Calculated properties

hodgkinsonite (Zn₂MnSiO₆H₂) by r²SCAN+U => Néel point 24 K, mean-field estimate of the ordering temperature 58 K, Weiss constant θ -61 K, magnon bandwidth 6.7 meV, maximum magnon propagation speed 2.7 km/s
IrRuF₆ (P312) by DFT-r2SCAN => Néel point 6.1 K, mean-field estimate of the ordering temperature 12 K, Weiss constant θ -5.3 K, magnon bandwidth 6.9 meV, maximum magnon propagation speed 3.0 km/s, smallest spin wave velocity 1.2 km/s